- gaseous CoO2⁻, anion of: cobalt dioxide: ωB97M-V//ωB97X-D3(BJ) spin multiplicity of the ground state 5
- gaseous Nb(O)Me⁻, anion of: methyloxoniobium: ωB97M-V//ωB97X-D3(BJ) (remark: a ground state's spin is unsure) spin multiplicity of the ground state 4
- gaseous AsFBr⁻, anion of: bromofluoroarsenic: ωB97M-V//ωB97X-D3(BJ) (remark: a ground state's spin is unsure) spin multiplicity of the ground state 1
- gaseous Ru(PF3)3, name: tris(trifluorophosphine)ruthenium: ωB97M-V//ωB97X-D3(BJ) (remark: a ground state's spin is unsure) spin multiplicity of the ground state 1
- gaseous BiI2⁺, cation of: bismuth diiodide: ωB97M-V//ωB97X-D3(BJ) spin multiplicity of the ground state 1
- gaseous Sn(tBu)⁺, cation of: (tert-butyl)tin: ωB97M-V//ωB97X-D3(BJ) spin multiplicity of the ground state 1
- gaseous Ru(allyl)⁺, cation of: (allyl)ruthenium: ωB97M-V//ωB97X-D3(BJ) spin multiplicity of the ground state 3
- gaseous NbO(NH2)2⁻, anion of: diamidooxoniobium: ωB97M-V//ωB97X-D3(BJ) spin multiplicity of the ground state 1
- gaseous RuF2Cl⁺, cation of: chlorodifluororuthenium: ωB97M-V//ωB97X-D3(BJ) (remark: a ground state's spin is unsure) spin multiplicity of the ground state 5
- gaseous Ni(EtCp)(OH)⁺, cation of: (ethylcyclopentadienyl)(hydroxo)nickel: ωB97M-V//ωB97X-D3(BJ) (remark: spin-contaminated) spin multiplicity of the ground state 2
- gaseous Ru(NH2)2(tmm)(CO)2, tmm: trimethylenemethane: ωB97M-V//ωB97X-D3(BJ) (remark: a species has a lower, rearranged form) ground-state spin multiplicity 3
- gaseous ReOF2, name: difluorooxorhenium: ωB97M-V//ωB97X-D3(BJ) spin multiplicity of the ground state 2
- gaseous Mo(C2H4)(CO)2, name: dicarbonyl(ethylene)molybdenum: ωB97M-V//ωB97X-D3(BJ) spin multiplicity of the ground state 1
- gaseous Mn(iPrCp)2: ωB97M-V//PBE0-D3(BJ) (remark: a ground state's spin is unsure) ground-state spin multiplicity 2
- gaseous Ir(CO)(PMe3)⁻, anion of: carbonyl(trimethylphosphine)iridium: ωB97M-V//ωB97X-D3(BJ) spin multiplicity of the ground state 1
- gaseous WH2F⁻, anion of: fluorodihydridotungsten: ωB97M-V//ωB97X-D3(BJ) spin multiplicity of the ground state 5